{"compound": "cubic Zr₂N", "space_group": "Fd3̄m, No. 227", "method": "DFT (r2SCAN)", "magnetic moment per atom [μB per atom]": 0.00}
{"compound": "cubic Mg₂SiS₄", "space_group": "Fd3̄m, No. 227", "method": "r2SCAN+rVV10", "magnetic moment per atom [μB per atom]": 0.00}
{"compound": "orthorhombic In₃Pt₅", "space_group": "Cmmm, No. 65", "method": "DFT (r2SCAN)", "magnetic moment per atom [μB per atom]": 0.00}
{"compound": "rhombohedral Sn₂KCsO₃", "space_group": "R32, No. 155", "method": "DFT (r2SCAN)", "magnetic moment per atom [μB per atom]": 0.00}
{"compound": "Y7Cu16Sc8AlTe32", "space_group": "C2/m", "method": "HSEsol", "magnetic moment per atom [μB per atom]": 0.00}
{"compound": "monoclinic AgIrSm₂", "space_group": "P2₁/m, No. 11", "method": "DFT (PBEsol)", "remark": "4f moments left out", "magnetic moment per atom [μB per atom]": 0.00}
{"compound": "Ga32As8P23N", "space_group": "I-42m", "method": "r2SCANh", "magnetic moment per atom [μB per atom]": 0.00}
{"compound": "orthorhombic CrGaK₃N₄", "space_group": "Pnna, No. 52", "method": "DFT (r2SCAN)", "magnetic moment per atom [μB per atom]": 0.00}
{"compound": "BaOs2P2", "space_group": "I4/mmm", "method": "DFT (r2SCAN)", "magnetic moment per atom [μB per atom]": 0.00}
{"compound": "monoclinic ZnCaLiSiC₆", "space_group": "Cm, No. 8", "method": "DFT (r2SCAN)", "magnetic moment per atom [μB per atom]": 0.00}
{"compound": "hexagonal Mg₃₅P", "space_group": "P6̄m2, No. 187", "method": "DFT (r2SCAN)", "magnetic moment per atom [μB per atom]": 0.00}
{"compound": "triclinic Sn₁₂Cd₆AuMg₆P₂₃", "space_group": "P1, No. 1", "method": "HSEsol", "magnetic moment per atom [μB per atom]": 0.00}